Calculated properties

1. cleavage of the Si–Si bond in the Si cluster model SiH2(SiH3)-SiH3 by aqueous HF2⁻, no extra explicit waters, [etchant] = 1 mol/L, by an associative mechanism: r2SCAN-D4/SMD//B3LYP-D4 (remark: this method missed its lab check; in ωB97M-V/SMD it lies below a neighboring minimum, so is no barrier from that side; with so few waters the separated reactants lie too high, so the etchant seems too reactive) Gibbs energy change from the separated reactants to transition state 2 (Si–Si bond scission) at 25 °C 75.4 kJ mol⁻¹, ΔG(TS3, H transfer) vs. separated reactants at 25 °C 73.2 kJ mol⁻¹
2. the aqueous cleavage of the Si-Ge bond of Si(GeH3)(OH)2-GeH3 (a cluster model of SiGe) by OH⁻, no further explicit waters, etchant at 1 mol/L, associative path: PBE0-D3(BJ)/SMD//B3LYP-D4 (remark: this method missed its lab check; in ωB97M-V/SMD it lies below a neighboring minimum, so is no barrier from that side; with so few waters the separated reactants lie too high, so the etchant seems too reactive) G(TS2) − G(separated reactants) for the Si–Ge bond-breaking step at 25 °C -53.6 kJ mol⁻¹
3. wet-etch step in which HF in water breaks the Si-Cl bond of SiH3-Cl, microsolvated by 3 extra waters, 1 mol/L etchant, associative route: ωB97M-V/SMD//B3LYP-D4 (remark: this method missed its lab check; no saddle was found, so a constrained structure stands in for it) G(TS2) − G(separated reactants) for the Si–Cl bond-breaking step at 25 °C 12.5 kJ mol⁻¹
4. the aqueous cleavage of the Si-Sn bond of SiH2(OH)-SnH3 (a cluster model of SiGeSn) by HF2⁻, 3 further explicit waters, etchant at 1 mol/L, associative path: LC-ωPBE-D3(BJ)/SMD//B3LYP-D4 (remark: this method missed its lab check; in ωB97M-V/SMD it lies below a neighboring minimum, so is no barrier from that side) G(TS2) − G(separated reactants) for the Si–Sn bond-breaking step at 25 °C 44.2 kJ mol⁻¹, ΔG_TS4 relative to the sum of the isolated reactants (H transfer, T = 25 °C) 13.8 kJ mol⁻¹
5. the aqueous cleavage of the Si-Si bond of SiH2(SiH3)-SiH3 (a cluster model of silicon) by water, 6 further explicit waters, in pure water, direct path with no adduct: LC-ωPBE-D3(BJ)/SMD//B3LYP-D4 (remark: this method missed its lab check; in ωB97M-V/SMD it lies below a neighboring minimum, so is no barrier from that side) Gibbs free energy of the second transition state (H transfer) relative to the separated reactants at 25 °C 121.1 kJ mol⁻¹
6. the aqueous cleavage of the Si-Si bond of SiH3-SiH3 (a cluster model of silicon) by F⁻, 4 further explicit waters, etchant at 1 mol/L, associative path: PBE0-D3(BJ)/SMD//B3LYP-D4 (remark: this method missed its lab check; no saddle was found, so a constrained structure stands in for it) Gibbs energy change from the separated reactants to transition state 2 (Si–Si bond scission) at 25 °C 88.3 kJ mol⁻¹, Gibbs energy ΔG of transition state 3 (silicon–oxygen bond formation) at 25 °C with respect to the reactants at infinite separation 92.0 kJ mol⁻¹
7. the aqueous cleavage of the Si-N bond of SiF3-NHCH3 (a cluster model of SiCN) by HF with H3O⁺, 3 further explicit waters, etchant at 1 mol/L, its parts already together, associative path: r2SCAN-D4/SMD//B3LYP-D4 (remark: this method missed its lab check; no saddle was found, so a constrained structure stands in for it) ΔG_TS2 (Si-F bond forming + H transfer, T = 25 °C, relative to the free reactants) -24.3 kJ mol⁻¹
8. aqueous-phase Si-O bond-breaking reaction between the HF2⁻ anion and Si(OH)3-OH, microsolvated by 4 extra waters, 1 mol/L etchant, associative route: PBE0-D3(BJ)/SMD//B3LYP-D4 (remark: this method missed its lab check; in ωB97M-V/SMD it lies below a neighboring minimum, so is no barrier from that side) Gibbs free energy of the second transition state (H transfer) relative to the separated reactants at 25 °C 31.3 kJ mol⁻¹